First-principles data

r²SCAN run on interstitial oxygen at an asymmetric grain boundary in bcc molybdenum (Σ23, 40.5°, (5 -14 3)∥(-5 -13 6)), site ranked 8 of 86 from the most stable by a learned potential, 0.66 solute atoms per nm² finished: shortest O-Mo distance = 1.99 Å, Bader charge of the O solute = -1.24 e, Voronoi volume of the O solute = 12.2 Å³